DFT results

Ba₂B₃S₆Cl [R32, rhombohedral] was studied in HSE06, where its formation energy from the elements equals -1.3 eV/atom. K₂ZnOsO₆ [Fm3̄m, cubic] was studied in r²SCAN, where its electronic dielectric constant equals 5.14, its lowest zone-center optical phonon frequency equals 133 1/cm, its highest Γ-point phonon frequency including LO–TO splitting equals 845 1/cm and its mean polar phonon frequency equals 158 1/cm.